Simulation summary

We ran PBE0-D3(BJ) on r2SCAN+rVV10 geometries on the reaction Si-O + HF → Si-F + H-O of one molecule with one Si-O bond in SiO₂ (amorphous) (at one 1.65 Å bond picked for a low product, with the attacked Si bonded to 4 O, and the leaving O to 2 Si at an angle of 157° to the bond) (remark: barely checked against measurements; a learned potential made the glass; probably about 0.2 eV too low, to judge by coupled cluster on molecules) and found that its transition-state energy (relative to the free gas and the empty glass) is 0.74 eV and its activation barrier (from the molecule's lowest state beside the bond) is 0.87 eV.
When the reaction Mo(CO)6 → MoC6O6(NH2)* (in which the surface's Si-N bond parts, with what it took from the surface in brackets) at a full inhibitor layer of pivalic acid (bound by tBuCOOH + NH2* → C5H9O2* + NH3; 3.4 per nm²) on a-Si₃N₄ with an areal density of 4.3 per nm² for NH₂ and 4.3 per nm² for NH (1.16 nm² cell) is calculated with rev-vdW-DF2//r2SCAN+rVV10 (remark: not checked against measurements; from a constrained structure, not a true saddle; its edge-sharing tetrahedra may be unusually reactive; one patch of a glass that a learned potential made; the slab has a lower form), the transition-state energy (relative to the separated reactants) is 5.00 eV, the activation barrier (from the adsorbed state) is 5.31 eV and the shift of the transition-state energy by the inhibitor (inhibited less uninhibited surface, each at its best site) is 3.96 eV.
When the reaction Ru(EtCp)(NC4H4) → C11H12NRu* + H* (by C-H scission; Ru(EtCp)(NC4H4) = (ethylcyclopentadienyl)(pyrrolyl)ruthenium) on bare W(110) (1.13 nm² cell) is calculated with optB88-vdW//r2SCAN+rVV10 (remark: r2SCAN+rVV10 missed its lab check on barriers), the transition-state energy (relative to the separated reactants) is -3.55 eV.
When the reaction O-[C4H12NSi]* + HfCl4 → O-HfCl3* + [C4H12NSi]Cl* at a full inhibitor layer of bis(dimethylamino)dimethylsilane (bound by SiMe2(NMe2)2 + H* → SiC4H12N* + C2H7N; 2.0 per nm²) on a-TiO₂ (4.1 OH/nm²) (1.46 nm² cell) is calculated with rev-vdW-DF2//r2SCAN+rVV10 (remark: not checked against measurements; one patch of a glass that a learned potential made), the transition-state energy (relative to the separated reactants) is 0.00 eV, the activation barrier (from the adsorbed state) is 0.92 eV and the reaction energy (from the separated reactants to the adsorbed products) is -0.52 eV.
When the reaction Si-N + HF → Si-F + H-N of one molecule with one Si-N bond in a-SiCN:H with 21 at.% H (modeled as Si₄₆N₃₂C₂₆H₂₈) (at one 1.79 Å bond picked for a low product, with the attacked Si bonded to 1 H and 3 N, and the leaving N to 3 Si at angles of 89° and 120° to the bond) is calculated with r2SCAN+rVV10 (remark: barely checked against measurements; the glass is a bond-switching model; this glass's gap and easiest reactions may be those of defects; probably about 0.2 eV too low, to judge by coupled cluster on molecules; the highest of 2 saddles), the transition-state energy (relative to the free gas and the empty glass) is 0.14 eV and the activation barrier (from the molecule's lowest state beside the bond) is 0.80 eV.
When the reaction Hf(MeCp)2Me(OMe) → Hf(MeCp)2(OMe)* + Me* (Hf(MeCp)2Me(OMe) = methoxo(methyl)bis(methylcyclopentadienyl)hafnium) at a full inhibitor layer of ethanol (bound by EtOH → C2H5O* + ½ H2; 5.7 per nm²) on Ru(0001) (clean surface) (1.57 nm² cell) is calculated with rev-vdW-DF2//r2SCAN+rVV10 (remark: not checked against measurements; an unconfirmed saddle; the inhibitors move aside, over an unknown barrier), the transition-state energy (relative to the separated reactants) is 2.03 eV, the activation barrier (from the adsorbed state) is 2.56 eV and the shift of the transition-state energy by the inhibitor (inhibited less uninhibited surface, each at its best site) is 3.24 eV.
When the reaction Ru(chd)(CO)3 → RuC8H7O2* + H* + CO* (in which further bonds part too; Ru(chd)(CO)3 = tricarbonyl(1,3-cyclohexadiene)ruthenium) on Cu(111) (clean surface) (0.88 nm² cell) is calculated with RPBE//r2SCAN+rVV10 (remark: r2SCAN+rVV10 missed its lab check on barriers), the transition-state energy (relative to the separated reactants) is 2.90 eV.
When the reaction HfCl4 → HfCl3* + Cl* on a-InGaZnO₄ (6.9 OH/nm²) (1.16 nm² cell) is calculated with rev-vdW-DF2//r2SCAN+rVV10 (remark: r2SCAN+rVV10 missed its lab check on barriers; a lower path may exist; an unconfirmed saddle; one patch of a glass that a learned potential made; other bonds change too; the slab has a lower form), the transition-state energy (relative to the separated reactants) is -1.51 eV.
When the reaction [C6H6N]* + HfCp2Cl2 → Cl* + [C6H6N]Hf(C5H5)2Cl (HfCp2Cl2 = dichlorobis(cyclopentadienyl)hafnium) at a full inhibitor layer of aniline (bound by aniline + OH* → C6H6N* + H2O; 4.2 per nm²) on a-HfO₂ (6.7 OH/nm²) (1.19 nm² cell) is calculated with rev-vdW-DF2//r2SCAN+rVV10 (remark: not checked against measurements; one patch of a glass that a learned potential made), the transition-state energy (relative to the separated reactants) is 1.70 eV, the activation barrier (from the adsorbed state) is 2.33 eV, the reaction energy (from the separated reactants to the adsorbed products) is -0.31 eV and the reaction energy (from the separated reactants to the separated products) is 0.66 eV.
When the reaction O-H* + MoCl5 → O-MoCl4* + HCl at a full inhibitor layer of phenol (bound by phenol + OH* → C6H5O* + H2O; 3.6 per nm²), less one molecule per cell, on a-Al₂O₃ (7.2 OH/nm²) (1.11 nm² cell) is calculated with r2SCAN+rVV10 (remark: not checked against measurements; one patch of a glass that a learned potential made; the slab has a lower form), the transition-state energy (relative to the separated reactants) is -0.24 eV, the activation barrier (from the adsorbed state) is 1.07 eV, the shift of the transition-state energy by the inhibitor (inhibited less uninhibited surface, each at its best site) is 1.08 eV, the reaction energy (from the separated reactants to the adsorbed products) is -0.82 eV and the reaction energy (from the separated reactants to the separated products) is -0.63 eV.
When the reaction Si-O + HF → Si-F + H-O of one molecule with one Si-O bond in Si₃₂C₁₆O₄₈H₃₂ model of organosilicate glass (SiCOH) in which one bridge in four is CH₂ (at one 1.63 Å bond picked as typical, with the attacked Si bonded to 4 O, and the leaving O to 2 Si at an angle of 144° to the bond) is calculated with rev-vdW-DF2 on r2SCAN+rVV10 geometries (remark: barely checked against measurements; the glass is a bond-switching model; probably about 0.2 eV too low, to judge by coupled cluster on molecules; the highest of 2 saddles), the transition-state energy (relative to the free gas and the empty glass) is 1.04 eV and the activation barrier (from the molecule's lowest state beside the bond) is 1.51 eV.
When the reaction Mo(PhEt)2 → Mo(PhEt)* + PhEt (with further changes of bonds; Mo(PhEt)2 = bis(ethylbenzene)molybdenum) on Si(100)-(2×1), with one H on each dimer atom (1.18 nm² cell) is calculated with HSE06-D3(BJ)//r2SCAN+rVV10 (remark: r2SCAN+rVV10 missed its lab check on barriers; a lower path may exist; a structure isn't fully relaxed; from a constrained structure, not a true saddle), the transition-state energy (relative to the separated reactants) is 1.45 eV.